La8SnSb3Te4 (#166) | r²SCAN+rVV10 | 5d orbital population per La atom (occupied states): 2.1 | 4f orbital population per La atom (occupied states): 0.2 | band center ε_4f − EF of occupied La states: -1.98 eV | 5s orbital population per Sn atom (occupied states): 1.3 | band center ε_5s − EF of occupied Sn states: -6.92 eV | 5p orbital population per Sn atom (occupied states): 3.0
CuMnFeO4 (P4122) | r²SCAN+U shifted to the HSE06 gap | refractive index at 589 nm (E ⊥ c): 2.21 | nc(589 nm): 2.04
Tl4HgU3O12 (#229) | r2SCAN | nearest-neighbour U–O distance: 1.95 angstrom | nearest-neighbour Hg–O distance: 2.39 angstrom | nearest-neighbour Tl–O distance: 3.07 angstrom
LiPuAs2 (#6) | r2SCAN | magnetization M: 0.00 Bohr magnetons per atom
YSbSe3 (R-3) | r²SCAN+rVV10 | main component Vzz of the EFG tensor at Se: -16.4 ×10²¹ V/m² | ηQ(Se): 0.43
Ca2Ru2Ga2C (C2/m) | r2SCAN (remark: metallic, and in good metals electrons carry most of the heat) | Pugh ratio (K/G): 2.02 | longitudinal sound velocity vL: 4.74 km s⁻¹ | transverse sound velocity: 2.59 km s⁻¹ | average speed of sound: 2.89 km s⁻¹ | characteristic Debye temperature Θ: 325 K | glass limit of κ_lat: 0.79 W m⁻¹ K⁻¹
Tl2PuBr6 (#162) | r²SCAN+rVV10 | 6s orbital population per Tl atom (occupied states): 2.0 | centre of gravity of the occupied Tl 6s states with respect to the top of the valence band: -3.45 eV | 6p orbital population per Tl atom (occupied states): 0.8 | 6d orbital population per Pu atom (occupied states): 2.3 | 5f orbital population per Pu atom (occupied states): 5.0 | centre of gravity of the occupied Pu 5f states with respect to the top of the valence band: -1.54 eV
C15H10KNO5 (#4) | r²SCAN+rVV10 | main component Vzz of the EFG tensor at K: -2.76 ×10²¹ V/m² | ηQ(K): 0.53 | magnitude of e²qQ/h at the K site: 4.02 MHz | max. NQR freq. (K): 2.10 MHz | main component Vzz of the EFG tensor at N: -6.68 ×10²¹ V/m² | ηQ(N): 0.04
Rb3Bi5Cu2S10 (#58) | r²SCAN+rVV10 | nearest-neighbour Cu–S distance: 2.32 angstrom | nearest-neighbour Bi–S distance: 2.67 angstrom | nearest-neighbour Rb–S distance: 3.23 angstrom
Nb3VSe6 (#182) | r2SCAN | on-site magnetic moment m_V: 1.97 Bohr magnetons
KV6O11 (#4) | r²SCAN+U | main component Vzz of the EFG tensor at K: -1.39 ×10²¹ V/m² | ηQ(K): 0.04 | magnitude of e²qQ/h at the K site: 2.02 MHz | max. NQR freq. (K): 1.01 MHz
OsBr3Cl (#9), Mössbauer signal from 189Os nuclei | r²SCAN+rVV10 | isomer shift δ at the Os site referred to the iridium-189 source: 0.95 mm/s